DFT results

When oxygen interstitial (O_i) in amorphous Ga2O3 (peroxo species when q = 0, r(O–Ga) = 1.89, 2.02 Å and, for the partner atom, r(O′–Ga) = 1.88, 2.05 Å) is calculated with HISS (remark: a learned potential made the glass; not checked against measurements, and a related check on crystals missed; one site in one model), the (0/−2) CTL below the CBM is 2.20 eV and the (0/−2) CTL above the VBM is 2.28 eV. When wz-GaN with a cation-site B concentration of 4.17% (0 GPa, Ga46B2N48 quasirandom supercell, single configuration) is calculated with r²SCAN+rVV10, the V/N_cation is 22.07 Å3, the c/a ratio is 1.629 and the ⟨u⟩ is 0.3766. We ran HSE06-D3//r²SCAN+rVV10 on hexafluoroacetylacetone (enol) adsorbed on Si0.5Ge0.5(100), with OH on each dimer's Si and H on its Ge, on alternate sides of the row (not dissociated, surface concentration 0.82E14 cm-2) (remark: not checked against measurements; one random arrangement of the alloy; at best metastable, as a reacted form is lower in r2SCAN+rVV10) and found that its E_ads (negative for stable adsorption) is -0.60 eV. We ran r²SCAN+rVV10//rev-vdW-DF2 on the reaction Mo(Cp)* → Mo* + (Cp)* on Mo(321) (remark: this method puts whole depositions too far uphill) and found that its reaction energy with each species adsorbed separately is -0.15 eV. We ran PBEsol ΔSCF on r²SCAN geometries on P on C's site next to a vacancy of C in 4H-SiC (space group P63mc) (4H polytype, charge -1, on the C site with 4 Si at 1.88 to 1.90 Å, atom: P with 4 Si at 2.15 to 2.28 Å, part of the defect) (remark: such values missed their lab check, which had only other elements) and found that its P 2p core-level binding energy shift relative to substitutional P on the Si site in charge state +1 is -3.99 eV. When the gas-phase reaction InH2(hmds) → InH + SiMe3(NHSiMe3) (hmds: bis(trimethylsilyl)amido) is calculated with ωB97M-V//PBE0-D3(BJ) (remark: not checked against measurements), the ΔH‡ (298 K), one step is 198.1 kJ mol⁻¹, the ΔG‡ (298 K, 1 bar), one step is 197 kJ mol⁻¹, the ΔG‡ (500 K, 1 bar), one step is 198 kJ mol⁻¹ and the ΔG‡ (700 K, 1 bar), one step is 199 kJ mol⁻¹. When tetragonal (P42/nmc) ZrO2 with Gd on 12.5% of the cation sites and compensating vacancies on 3.12% of the O sites (clamped to the polar phase's (111) plane at -2% biaxial strain, in its own lowest orientation, one quasi-random Zr28Gd4O62 cell) is calculated with r²SCAN+rVV10 (remark: the tetragonal cell is distorted, and is tetragonal only on average), the effective CN of Gd is 7.8, the average bond length of Gd is 2.354 Å, the effective CN of Zr is 6.8, the average bond length of Zr is 2.151 Å, the effective CN of O is 3.5 and the average bond length of O is 2.170 Å. We ran ωB97X-D3(BJ) on the gas-phase reaction SiCl(CH3)3 + Si(NH2)4 → Si(CH3)3(NH2) + SiCl(NH2)3 (second reactant: a molecular model of an amino group; surface modeled: silicon nitride) and found that its length of the newly formed Si–N bond in the first product is 1.73 Å, its Mayer bond order of the new Si-N bond in the first product is 1.15, its partial atomic charge (Hirshfeld) on Si in product 1 is 0.41 e, its Si-Cl distance (new bond, second product) is 2.07 Å, its Mayer bond order of the new Si-Cl bond in the second product is 1.10 and its q_Hirshfeld(Si) in product 2 is 0.44 e. We ran rev-vdW-DF2 on Rh (space group Fm-3m) and found that its highest phonon wavenumber, LO-TO splitting not included is 242 1/cm, its phonon zero-point energy is 0.032 eV atom⁻¹ and its vibrational entropy S_vib(298 K), per mol f.u. is 31.4 J/(mol K). When an adlayer of AlCl on Ru(0001) (1.02 nm² cell) is calculated with rev-vdW-DF2 (remark: at best metastable in rev-vdW-DF2; a forced packing, past saturation), the work function of the adsorbate-covered surface at 13.8 per nm² is 4.81 eV. When Y-doped monoclinic ZrO2 (P21/c) with Y on 6.25% of cation sites and charge-compensating vacancies on 1.56% of O sites (in-plane cell vectors of the polar phase's (111) plane scaled by +1% biaxial strain, own orientation of lowest energy, one special quasi-random Zr30Y2O63 cell) is calculated with r²SCAN (remark: not checked against measurements), the computed energy band gap (counting any defect levels) is 4.03 eV. When the reaction MoO2Cl2 → MoO2Cl2* (between the inhibitors) at a full inhibitor layer of pyridine (bound by pyridine → C5H4N* + ½ H2; 4.7 per nm²), less one molecule per cell, on pristine W(110) (10 Pa gas pressure, 1.48 nm² cell) is calculated with transition-state theory on optB88-vdW//r²SCAN+rVV10 (remark: not checked against measurements; from a constrained structure, not a true saddle; the inhibitors move aside, over an unknown barrier; the top may be a constrained point on the way into the layer; with estimated vibrations), the log10 of the rate constant from the adsorbed state in s⁻¹ at 400 °C is 7.5.